Calculated properties

According to a mean-field microkinetic model on r2SCAN+rVV10//rev-vdW-DF2 (worse than guessing on published processes), thermal ALD of Ir on Ir(111) using sequential pulses of Ir(C2H4)2(acac), O2 and NH3 (doses: 10 Pa for 2 s then 100 Pa for 10 s then 100 Pa for 10 s, with 5 s purges, acac: acetylacetonate) (remark: this model missed its lab check; the model has no sink for the precursor's carbon, so any that stays limits growth; no growth of Ir, with solid C favoured; that may be false, as this functional puts deposition too far uphill; not yet steady) has a net growth per cycle (GPC) of Ir at 100 °C of 0.011 atoms/nm².

At the r2SCAN level, a Zn atom (bonded to 4 O at 1.99 to 2.08 Å) in amorphous In-Ga-Zn oxide (In:Ga:Zn = 3:1:1) (defect-free, quenched sample 4) (remark: such values missed their lab check; a learned potential made the glass) shows a ⁶⁷Zn NMR quadrupolar coupling parameter C_Q of 10.7 MHz and a quadrupolar asymmetry of 0.50.

At the PBEsol level, Re/Re(0001), single adatom at an A-type step (remark: the same calculation in r2SCAN+rVV10 missed its lab check on metal adatoms) shows an adsorption energy at the step foot, relative to the free atom (negative = bound) of -8.455 eV.

According to RPBE on rescaled PBEsol geometries, a free-standing 2.99 nm thick (110) film of CoAl in Pm-3m (15 atomic layers) (remark: this method missed its lab check on elements' work functions) has a WF of 4.73 eV.

According to RPBE on rescaled r2SCAN geometries, a freestanding 1.75 nm thick membrane with (110) surface orientation, made of Rh in Fm-3m, #225 (13 monolayers) (remark: not checked against measurements) has a per-atom excess energy E_exc vs. bulk (0 K) of 0.214 eV per atom and an effective surface energy γ_eff at 0 K (excess energy per nominal area) of 2.12 J/m2.

According to r2SCAN+rVV10, a vacuum-separated HfO2 (-101) slab containing 8 cation layers and constructed from the monoclinic structure (space group P21/c) (3 NH3 adsorbed on each surface per 35 Å² cell) (remark: not checked against measurements; some molecules are loosely bound and turn easily; sensitive to the arrangement of H) has a magnitude of the vacuum-level step across the film of 0.51 eV and an ionization potential change ΔI compared with the bare slab (bulk valence band top to vacuum level, both faces averaged) of -2.63 eV.

According to HSE06-D3//r2SCAN+rVV10, SiH3 adsorbed on α-cristobalite SiO2(101) with a mixed termination of 2.4 trimethylsiloxy and 2.4 OH nm⁻² (undissociated, 0.61 molecules/nm²) (remark: not checked against measurements; distant slab atoms move, so it may depend on the cell's size; one of several forms of this termination; at best metastable, as a reacted form is lower in r2SCAN+rVV10) has a binding energy to the surface (negative if bound) of -0.26 eV.

According to r2SCAN+rVV10, the reaction MoCl4* → MoCl3* + Cl* (further dissociation; following MoCl5 → MoCl4* + Cl*; the grafted Mo is bonded to seven Co of the surface) on uncovered Co(0001) surface (surface cell area 0.84 nm²) (remark: not checked against measurements) has a reaction energy of 0.23 eV.

At the r2SCAN-D4//ωB97X-D3(BJ) level, gaseous 1,3-C4F6 (name: hexafluoro-1,3-butadiene) (remark: not checked against measurements) shows a VDE (anion) of 1.83 eV.

According to CCSD(T)//ωB97X-D3(BJ), the gas-phase dissociative ionization e⁻ + TiF2(NMe2) → TiF(NMe2) + F⁺ + 2 e⁻ (remark: not checked against measurements) has a thermodynamic threshold (T = 0 K) of 24.03 eV.

At the r2SCAN+rVV10//rev-vdW-DF2 level, CH3CHC adsorbed on Ru/Si-terminated CsCl-type RuSi(110) (remark: the same calculation in rev-vdW-DF2 missed its lab check) shows a ΔE_form (ref. CH4(g) and H2(g)) of 2.98 eV.

According to scalar-relativistic r2SCAN, an isolated neutral P–Ga atom pair (classical trajectories on the repulsive branch of the lowest potential curve found, Ga impinging on stationary P, laboratory impact energy) (remark: not checked against measurements) has a nuclear stopping cross section per target atom at a projectile energy of 325 eV of 428 eV Å², a nuclear stopping cross section per target atom at a projectile energy of 975 eV of 758 eV Å², a nuclear stopping cross section per target atom at a projectile energy of 3251 eV of 1320 eV Å² and a nuclear stopping cross section per target atom at a projectile energy of 9753 eV of 1850 eV Å².

According to r2SCAN+rVV10, perovskite SrTiO3 with 2 Sr replaced by Ba in a supercell of 8 formula units (space group Cm, single quasi-random configuration, relaxed stress-free cell) (remark: not checked against measurements) has a Sr effective coordination number of 11.9, a maximum Sr displacement from the ideal position of 0.08 angstrom, an average Ti–ligand bond length of 1.952 angstrom, a shortest nearest-neighbour bond length at Ti sites of 1.878 angstrom, a Ti effective coordination number of 5.8 and a maximum Ti displacement from the ideal position of 0.12 angstrom.

According to r2SCAN+rVV10, an O vacancy near the interface of SiO2 on Si0.75Ge0.25(001) strained to Si (0.9 Å into the Si0.75Ge0.25 from interface 1, total charge 0, reaction: Si-Si + H2 → Si-H + H-Si) (remark: one path at one site in one model; the reactants have a lower arrangement; not checked against measurements) has an initial-state energy relative to the isolated neutral site and gas-phase H2 of 0.09 eV.

At the r2SCAN+rVV10//rev-vdW-DF2 level, Al(CH3)2Cl* + TiF4* -> Al(CH3)2ClF* + TiF3* on γ-TiAl(110) with Al termination (remark: the same calculation in rev-vdW-DF2 missed its lab check; a much lower path may exist; the slab's lower magnetic state isn't used) shows a barrier height from the separately adsorbed reactants of 1.90 eV.

According to optB88-vdW//rev-vdW-DF2, the loss of one O atom from adsorbed CH3CO to the Al/Rh-terminated RhAl(110) surface, leaving CH3C* and O* (remark: the same calculation in rev-vdW-DF2 missed its lab check) has an intrinsic activation energy of the surface step, from the adsorbed reactant of 1.15 eV.

At the r2SCAN on r2SCAN+rVV10 geometries level, a C atom (bonded to H, 2 C and Hf; one of 5 alike) of intact adsorbed HfCp(NMe2)3 on bare CoSi2(111) slab whose topmost trilayer is Si–Co–Si (surface coverage 0.91 nm⁻²) shows a ground-state Bader charge of C of -0.17 e and a max–min spread in initial-state C 1s chemical shifts among like atoms of 0.10 eV.

At the r2SCAN ΔSCF on r2SCAN+rVV10 geometries level, a C atom (in C3H6O2; bonded to 3 H and C) of reacted EtCOOH (inserted into a surface Si-Si bond) on silicon (100) surface in the 2×1 reconstruction with one chlorine atom bonded to each dimer atom (surface coverage 0.85 nm⁻²) (remark: other products may be lower) shows a C 1s core-electron binding energy (CEBE) from the adsorbate-free substrate's vacuum level on a scale anchored to one measured line of 290.23 eV.

According to HSE06, regular In-O bond near the a-Al2O3/a-InGaZnO4 interface (3.3 Å into the amorphous InGaZnO4 from interface 2, total charge 0, reaction: In-O + NH3 → In-NH2 + H-O) (remark: one path at one site in one model; not checked against measurements) has an energy barrier from the initial state to the transition state of 0.97 eV, an activation energy for the reverse reaction, Ea,r of 0.51 eV and a reaction energy of 0.45 eV.

According to r2SCAN, a Hf–vacancy defect pair (HfIn–VO) in InGaZnO4 in P2/m, #10 (ordered-cation model, In site coordinated by 6 O at 2.19 Å on average and O site by 3 In and 1 Zn at 2.12 Å on average, total magnetization 1 μB (q = +2) and 0 μB (q = +1), q = +2 in a metastable geometry) (remark: one charge is never the lowest (negative U); the pair isn't bound at some charges; one vibration describes it poorly; from an extrapolated curve; such barriers missed their lab check, and real ones can be far lower) has a Marcus activation energy for electron capture by the defect in charge state +2 of 0.05 eV, a classical thermal barrier for hole capture from the 1D configuration-coordinate model, starting charge state +1 of 0.00 eV and a ΔEb for h⁺ capture (Marcus), initial charge state +1 of 0.01 eV.

According to r2SCAN, a Ga atom (bonded to 4 O; 2.34 Å from the defect) at interstitial H (charge +1; as a hydroxyl; nearest metals Ga at 2.3 Å, Zn at 2.5 Å, In at 2.5 Å, Ga at 2.6 Å and Zn at 2.9 Å) in amorphous multicomponent oxide with In, Ga and Zn cations in a mole ratio of 2:1:2 (remark: such values missed their lab check; a learned potential made the glass) has a ⁷¹Ga quadrupole coupling C_Q (eQV_zz/h) of -10.4 MHz and a quadrupolar asymmetry of 0.50.

At the transition-state theory on PBEsol with r2SCAN+rVV10's prefactor level, a single Al adatom at an A step (with a square microfacet) of Al(111) (remark: the same calculation in r2SCAN+rVV10 missed its lab check on barriers) shows an interlayer mass-transport rate per path, hopping mechanism, downward, at 25 °C of 84000 s⁻¹, an interlayer mass-transport rate per path, hopping mechanism, downward, at 100 °C of 3e+06 s⁻¹, an interlayer mass-transport rate per path, hopping mechanism, downward, at 250 °C of 1.8e+08 s⁻¹ and an interlayer mass-transport rate per path, hopping mechanism, downward, at 400 °C of 1.7e+09 s⁻¹.

At the RPBE//r2SCAN+rVV10 level, the etch step F2(g) → 2 F (together on 1 S) (F2 breaking its F-F bond) on monolayer MoS2 (surface unit cell of 1.40 nm²) (remark: not checked against measurements) shows a ΔE from the separated reactants to the product of -1.14 eV.

According to BEEF-vdW on rev-vdW-DF2 geometries, an ordered monolayer of the thiol C4H10S (R-SH → RS* + H*, R = butyl, H* on a surface anion) on adsorbate-free monoclinic WO3(001) surface (1.84 molecules/nm², 1 per cell) (remark: not checked against measurements; protons moved, so the layer isn't quite the equation's product) has an energy change per molecule on reaction of the gas with the uncoated surface (negative if energy is released) of -0.75 eV.

According to DD-r2SCAN, a vacancy of O next to interstitial H in alpha-quartz GeO2 in P3121 (in its lowest form at each charge) (remark: not checked against measurements) has a V_rel (q = +1, EF = VBM) of -10.4 Å3, a relaxation volume (charge state +1, electron reservoir at the CBM) of -2.8 Å3, a change in formation energy per unit tensile biaxial strain in the (001) plane for charge state +1 with the Fermi level at the valence band maximum of 38 meV/%, a dE_f/dε for uniaxial stress ∥ [100] (ε > 0 in tension, q = +1, EF = E_VBM, min. over orientations) of -2 meV/% and a max ∂E_form/∂ε for [100] uniaxial stress, tension positive, maximum taken over orientations, charge state q = +1, εF = VBM of 26 meV/%.

According to r2SCAN+rVV10//rev-vdW-DF2, the reaction Ta(HF)(NH)F4* → Ta(NH)F4* + HF* on N-terminated ε-TaN(10-11) (remark: the same calculation in rev-vdW-DF2 missed its lab check; a bond is so stretched that an adsorbate may be little more than its pieces; freeing the products takes more than this barrier; no saddle was found on the path; a reactant or product has no intact minimum) has an energy barrier of the proposed pathway from the adsorbed reactant of 0.10 eV.

According to r2SCAN+rVV10, pristine rutile TiO2(110) after adsorption of 0.9 HF/nm² (surface unit cell of 1.15 nm²) (remark: from a provisional projection; sensitive to the slab's thickness) has a mean ICOHP in the starting surface of the oxygen–titanium back bonds that remain intact, surface O subsequently bonded to 1 added H of -6.06 eV and an ICOHP_avg,after of retained O–Ti back bonds for surface O coordinated by 1 added H of -3.58 eV.

According to ωB97M(2)//PBE0-D3(BJ), the gas-phase reaction TeH(NCO) → Te + HNCO (remark: not checked against measurements; the products need a change of spin) has a ΔH‡_298K for a single step of 169.5 kJ mol⁻¹.

According to r2SCAN, beta-MoNi4 has a lattice parameter a of 5.669 angstrom and a c-axis length of 3.523 angstrom. In the lab, it shows a = 5.72, c = 3.56 Å (D1a).

At the RPBE + a Boltzmann size-effect model level, Ni2ZrAl in Fm-3m, #225 (single-crystalline, (110) top surface, I ∥ [1-10], specularity parameter p = 0 at all surfaces) (remark: not checked against measurements; its bulk resistivity comes from a calculation that missed its lab check; the lattice has imaginary phonons at 295 K in one or more functionals) shows a resistivity of a 5 nm wide square wire at 295 K of 80.6 micro-ohm cm, a resistivity of a 10 nm wide square wire at 295 K of 69.2 micro-ohm cm and a resistivity of a 20 nm wide square wire at 295 K of 64.0 micro-ohm cm.

At the HSE06-D3(BJ)//r2SCAN+rVV10 level, the reaction Ni* + 2 Cl* + 2 CH3CN(g) → Ni vacancy + NiCl2(CH3CN)2(g) at a top Ni atom (originally bonded to 5 Cl) on (10-14) NiCl2 (surface unit cell of 1.44 nm²) (remark: not checked against measurements; another spin state is close in energy) shows an overall reaction energy per atom removed of 1.66 eV.

According to HSE06, Cr at the Ca position (CrCa) in cubic CaF2 (remark: this charge state isn't settled) has a distance between Cr and its nearest neighbor F in the 0 charge state of 2.11 angstrom, a Cr displacement from the ideal lattice site, charge state 0 of 0.00 angstrom, a distance between Cr and its nearest neighbor F in the -1 charge state of 2.47 angstrom, a Cr displacement from the ideal lattice site, charge state -1 of 0.00 angstrom, a distance between Cr and its nearest neighbor F in the -3 charge state of 2.54 angstrom and a Cr displacement from the ideal lattice site, charge state -3 of 0.72 angstrom.